Simulation summary

formula & space group & system & theory & remark & result & expt. \\
\hline
SnGe7 & P3m1 & neutral O interstitial, 32-atom cell & DFT-PBEsol & - & largest shift of a host atom 0.414 Å & - \\
monoclinic GeSiSn & No. 12 & (0 0 1) surface plane, slab thickness 10.6 Å, H-passivated & DFT-PBE & - & computed smallest direct gap 0.783 eV & - \\
O3-NaO$_2$Sc & - & $\mathrm{Mg_{Sc}}$ center, substituted fraction x = 1/7 & DFT-PBEsol & doubtful: the moment doesn't fit the electron count, so bands are partly filled on this k-mesh & net spin moment of the cell 0.542 μB; largest spin moment on one atom 0.029 μB & - \\
BiSbTe3 & R3m & sheet, 1 layer & HSE06@PBE & doubtful & ionization energy 5.24 eV & - \\
orthorhombic CuLiS$_2$ & No. 58 & (1 0 0) surface plane, d$_{slab}$ = 5.8 Å & MACE-MPA-0 (machine-learned potential) & - & surface energy 0.17 J/m2 & - \\
cubic Mo & No. 229 & neutral $\mathrm{Vac_{Mo}}$ center, 32-atom supercell, referenced to the pure elements & r²SCAN+D3(BJ)-ATM & doubtful & defect formation energy 3.15 eV & Mo (Im-3m): vacancy formation energy 3 eV (positron annihilation) \\
rhombohedral ordered Mg$_{0.5}$Cd$_{0.5}$S & No. 166 & (11$\bar{2}$0) surface plane, d$_{slab}$ = 7.6 Å & DFT-r2SCAN & - & ionization energy 5.42 eV & - \\
tetragonal LaPd$_2$Sb$_2$ & No. 129 & $\mathrm{Pb_{Sb}}$ center (4-fold site), dopant: Pb, 12.5% & DFT-r2SCAN & - & density of states within about 0.4 eV of the Fermi level 0.432 states/eV per atom & - \\
CsCl-type BrCs & No. 221 & - & DFT-PBE & - & lattice constant a 4.392 Å; density 4.171 g/cm³; mean distance to the nearest neighbour 3.804 Å; mean distance from Cs to its 8 nearest neighbours 3.804 Å & a = 4.286 Å (CsCl type, 298 K), density 4.456 g/cm³ (CsCl structure) \\
trigonal BiSbTe$_2$ & No. 156 & neutral $\mathrm{Sb_{i}}$ center, 36-atom supercell, referenced to the pure elements & PET-OMat-S+D3(BJ) (machine-learned potential) & - & defect formation energy 1.72 eV & - \\
TiNbSi4 & Amm2 & neutral Nb-on-Ti antisite, 30-atom cell & DFT-PBEsol & - & density of states within about 0.4 eV of the Fermi level 0.413 states/eV per atom & - \\
CoSi2 & - & (110) film, about 8 Å thick & BLYP & - & work function 4.47 eV & - \\